Simulation summary

formula; symmetry; theory; result
C11H20N2O2; Pc; r²SCAN + SOC; "valence spin splitting 0.00 meV; conduction spin splitting 0.00 meV"
RbCuO2; Cmcm; r²SCAN + SOC; "valence spin splitting 0.00 meV; valence spin splitting coefficient α 0.00 eV Å; conduction spin splitting 0.00 meV; conduction spin splitting coefficient α 0.00 eV Å"
Cs2Na2CeO4; C2/m; r²SCAN + SOC; "valence spin splitting 0.00 meV; valence spin splitting coefficient α 0.00 eV Å; conduction spin splitting 0.00 meV; conduction spin splitting coefficient α 0.00 eV Å"
Ca2ScAlS5; Cmc2_1; r²SCAN + SOC; "valence spin splitting 0.00 meV; conduction spin splitting 0.00 meV"
tetragonal BiOBr; -; r²SCAN + SOC; "valence spin splitting 0.00 meV; valence spin splitting coefficient α 0.00 eV Å; conduction spin splitting 0.00 meV; conduction spin splitting coefficient α 0.00 eV Å"
RbLuGeS3; P2_1/m; r²SCAN + SOC; "valence spin splitting 0.00 meV; valence spin splitting coefficient α 0.00 eV Å; conduction spin splitting 0.00 meV; conduction spin splitting coefficient α 0.00 eV Å"
SnSb4Se7; P2_1/m; r²SCAN + SOC; "valence spin splitting 0.00 meV; valence spin splitting coefficient α 0.00 eV Å; conduction spin splitting 0.00 meV; conduction spin splitting coefficient α 0.00 eV Å"
Ca3Al2Ge3O12; Ia-3d; r²SCAN + SOC; "valence spin splitting 0.00 meV; valence spin splitting coefficient α 0.00 eV Å; conduction spin splitting 0.00 meV; conduction spin splitting coefficient α 0.00 eV Å"
K3Ta2AsS11; Cc; r²SCAN + SOC; "valence spin splitting 0.00 meV; conduction spin splitting 19 meV"
CsCaAsS4; P2_1/m; r²SCAN + SOC; "valence spin splitting 0.00 meV; valence spin splitting coefficient α 0.00 eV Å; conduction spin splitting 0.00 meV; conduction spin splitting coefficient α 0.00 eV Å"
RbTl2PaCl8; P2/m; r²SCAN + SOC; "valence spin splitting 0.00 meV; valence spin splitting coefficient α 0.00 eV Å; conduction spin splitting 0.00 meV; conduction spin splitting coefficient α 0.00 eV Å"
C10H8N14Zn; P-1; r²SCAN + SOC; "valence spin splitting 0.00 meV; valence spin splitting coefficient α 0.00 eV Å; conduction spin splitting 0.00 meV; conduction spin splitting coefficient α 0.00 eV Å"
BaSiO3; C2/c; r²SCAN + SOC; "valence spin splitting 0.00 meV; valence spin splitting coefficient α 0.00 eV Å; conduction spin splitting 0.00 meV; conduction spin splitting coefficient α 0.00 eV Å"
Bi3(TeO6)(BO3); P6_3; r²SCAN + SOC; "valence spin splitting 11 meV; conduction spin splitting 160 meV; conduction spin splitting coefficient α 0.96 eV Å"
C16H10O10Zn2; P-1; r²SCAN + SOC; "valence spin splitting 0.00 meV; valence spin splitting coefficient α 0.00 eV Å; conduction spin splitting 0.00 meV; conduction spin splitting coefficient α 0.00 eV Å"
BaSrAsCl; R3m; r²SCAN + SOC; "valence spin splitting 0.00 meV; conduction spin splitting 0.00 meV"